Computed values

| compound | space group | case | experiment | theory | remark | result |
|---|---|---|---|---|---|---|
| LuRhO3 perovskite | - | - | band gap = 2.2 eV (perovskite, approximate) | HSE06 | - | calculated energy band gap 2.76 eV |
| Rh3InAl2 | P4/mmm, #123 | (0 0 1) slab | - | BEEF-vdW, on RPBE's structures | - | adsorption energy ΔE_ads of CO calculated with the BEEF-vdW functional -0.49 eV |
| CuTa2O6 | Immm | - | - | r2SCAN+U | - | shear modulus 115 GPa; E 290 GPa |
| Ag3SBr (silver sulfide bromide) | Cmcm, #63 | (3 1 0) slab | - | r2SCAN | perhaps lowered by a distortion | E_surf 0.19 J/m² |